Computed values

compound  symmetry  case  functional  remark  result
the (431) twin boundary in β-Sn  -  -  DFT (r2SCAN)  not checked against measurements  work of separation of the perfect crystal along the grain boundary planes 1.06 J/m2
Mn substituting for Ti at the 180° domain wall on (100) in tetragonal BaTiO$_3$  -  with a and b clamped to SrTiO3, charge 0, defect at (0.5, 0.5, 0.5) of the non-polar parent's cell, one defect per 65 Å² of wall  r2SCAN+rVV10  -  d$_{min}$(Mn) at the lowest-energy domain-wall site 1.81 Å; net Bader charge of Mn at its preferred position at the wall 1.96 e; magnetic moment of Mn (at its best place at the wall) 2.63 μB; minimum Mn bond length in the lower-energy domain 1.80 Å; Bader charge on Mn in the energetically favoured domain 1.96 e; magnetic moment of Mn (in its preferred domain) 2.62 μB
C2H4 adsorbed on bare monoclinic ZrO2(-111)  -  coverage 0.75 per nm², intact  RPBE-D3//r2SCAN+rVV10  -  adsorption energy E$_{ads}$ (negative = exothermic) -0.51 eV
gaseous nPrOH  -  name: 1-propanol  binary-encounter-Bethe (BEB) theory on Hartree-Fock orbitals with an ωB97M-V threshold  not checked against measurements  total electron ionization cross section at 12 eV 0.135 Å²; total electron ionization cross section at 15 eV 0.795 Å²; total electron ionization cross section at 20 eV 2.75 Å²; total electron ionization cross section at 30 eV 6.00 Å²; total electron ionization cross section at 50 eV 8.96 Å²; total electron ionization cross section at 70 eV 9.76 Å²
amorphous HfO$_2$ film surface with an areal OH density of 6.7/nm²  -  tetrakis(dimethylamido)hafnium adsorbed on a full inhibitor layer of trimethoxy(phenyl)silane (bound by SiPh(OMe)3 + H* → SiC8H11O2* + CH4O; 2.5 per nm²), 1.19 nm² cell  transition-state theory on rev-vdW-DF2//r2SCAN+rVV10  not checked against measurements; one patch of a glass that a learned potential made; with estimated vibrations  log10(k$_{des}$/s⁻¹) for molecular desorption at 150 °C 12.0
Ca/Si co-substituted wurtzite AlN with cation-site fractions of 25% Ca and 25% Si  -  stress-free, one quasi-random Al24Ca12Si12N48 cell, single domain  r2SCAN+rVV10  not checked against measurements; functionals disagree widely  stress-form piezoelectric constant (e33) 1.00 C/m²
4H-silicon carbide  P6$_3$mc  $\mathrm{Au_{Si}}$, in its lowest form at each charge  hybrid DFT (HSE06)  not checked against measurements  lowest principal elastic dipole moment at charge 0 (positive sign: defect expands the lattice) 12.5 eV; intermediate principal elastic dipole component, charge 0 (sign convention: positive = expansive) 12.5 eV; highest principal component of the elastic dipole tensor, P$_{max}$ (charge state 0, positive for expansion of the host) 13.1 eV
rutile TiO$_2$ with 1 Ti replaced by In and 1 by Ta in a supercell of 8 formula units  -  lowest arrangement found, stress-free, space group P1  r2SCAN+rVV10  not checked against measurements; functionals give different space groups  average Ti bond length 1.954 Å; d$_{min}$ of Ti bonds 1.853 Å; effective coordination number (ECoN) of Ti 5.8; maximum Ti displacement from the ideal position 0.17 Å; average In bond length 2.118 Å; d$_{min}$ of In bonds 2.088 Å